Computed values

Ca3InN [Pm-3m]
functional: DFT-r2SCAN
line resistivity at 8 nm linewidth and 300 K (square cross-section, r2SCAN): 32.8 uOhm cm

SmNi2B2C [I4/mmm]
functional: DFT-r2SCAN
line resistivity at 8 nm linewidth and 300 K (square cross-section, r2SCAN): 27.8 uOhm cm

Mg2AgB3 [R-3m]
functional: DFT-r2SCAN
line resistivity at 8 nm linewidth and 300 K (square cross-section, r2SCAN): 19.9 uOhm cm

CuMgGe [F-43m, #216]
functional: DFT-r2SCAN
line resistivity at 8 nm linewidth and 300 K (square cross-section, r2SCAN): 18.1 uOhm cm

Ag3Sn [Pm-3m]
functional: DFT-r2SCAN
line resistivity at 8 nm linewidth and 300 K (square cross-section, r2SCAN): 17.8 uOhm cm

BiSn2Rh3 [P-62m, #189]
functional: DFT-r2SCAN
line resistivity at 8 nm linewidth and 300 K (square cross-section, r2SCAN): 11.3 uOhm cm

AlNiSi [F-43m, #216]
functional: DFT-r2SCAN
line resistivity at 8 nm linewidth and 300 K (square cross-section, r2SCAN): 15.1 uOhm cm

Ti4N3 [Cmmm]
functional: DFT-r2SCAN
line resistivity at 8 nm linewidth and 300 K (square cross-section, r2SCAN): 37.6 uOhm cm